DFT results

| crystal | symmetry | theory | result |
|---|---|---|---|
| Fe2 Mg1 Y3 | No. 123 | PET-OMat-S (machine-learned potential) | shear modulus (Hill average) 24.51 GPa; Young's modulus (Hill average) 62.05 GPa; elastic constant C11 91.92 GPa; elastic constant C12 13.99 GPa; elastic constant C13 28.55 GPa; elastic constant C33 71.74 GPa |
| Ba2 O6 Pd1 Ti1 | No. 225 | BEEF-vdW | shear modulus (Hill average) 85.80 GPa; Young's modulus (Hill average) 214.3 GPa; elastic constant C11 245.0 GPa; elastic constant C12 90.79 GPa; elastic constant C44 92.13 GPa |
| La1 Li2 Sc1 Te4 | No. 10 | PET-MAD-S 1.6 (machine-learned potential) | shear modulus (Hill average) 18.15 GPa; Young's modulus (Hill average) 46.28 GPa; Poisson's ratio (Hill average) 0.275; longitudinal speed of sound in a polycrystal 3.381 km/s; transverse speed of sound in a polycrystal 1.883 km/s; elastic Debye temperature 203.8 K |
| Cd1 Ga1 In1 Se2 Te2 | No. 5 | PET-MAD-S 1.6 (machine-learned potential) | shear modulus (Hill average) 16.05 GPa; Young's modulus (Hill average) 40.82 GPa; highest zone-centre vibration of the computed cell 233.9 cm⁻¹; energy of mixing from CdGa2Se2Te2 and CdIn2Se2Te2 in the C2 structure -1.672 meV/atom; Poisson's ratio (Hill average) 0.272; longitudinal speed of sound in a polycrystal 3.087 km/s |
| In1 Mg2 Na1 S2 Se2 | No. 42 | PET-OMAD-S (machine-learned potential) | shear modulus (Hill average) 11.47 GPa; Young's modulus (Hill average) 31.51 GPa; highest zone-centre vibration of the computed cell 326.7 cm⁻¹; energy of mixing from NaMg2InSe4 and NaMg2InS4 in the I-42m structure 3.704 meV/atom; Poisson's ratio (Hill average) 0.374; longitudinal speed of sound in a polycrystal 4.191 km/s |
| P1 Pd1 Y1 | No. 194 | PBEsol | shear modulus (Hill average) 51.08 GPa; Young's modulus (Hill average) 135.0 GPa; elastic constant C11 235.7 GPa; elastic constant C12 124.0 GPa; elastic constant C13 83.27 GPa; elastic constant C33 141.0 GPa |
| Ga3 In1 P3 Sb1 | No. 156 | optPBE-vdW | shear modulus (Hill average) 33.40 GPa; Young's modulus (Hill average) 84.03 GPa; elastic constant C11 103.7 GPa; elastic constant C12 40.50 GPa; elastic constant C13 25.27 GPa; elastic constant C33 131.6 GPa |
| Cd2 Sn1 Te3 | No. 40 | PET-OMat-S (machine-learned potential) | shear modulus (Hill average) 19.81 GPa; Young's modulus (Hill average) 51.51 GPa; Poisson's ratio (Hill average) 0.300; longitudinal speed of sound in a polycrystal 3.220 km/s; transverse speed of sound in a polycrystal 1.722 km/s; elastic Debye temperature 184.1 K |